Calculated properties

Calculations on Ca4PdAg (P4/mcc) with DFT (r2SCAN) yield a volume of 29 Å³ per atom.